crystal; symmetry; method; remark; mixing energy relative to CdSiGeO5 and ZnSiGeO5 in the C2/c structure [meV per atom]
ZnCdSi2Ge2O10; C2; AM05+U; doubtful: it includes the strain energy of another functional's geometry; 33.47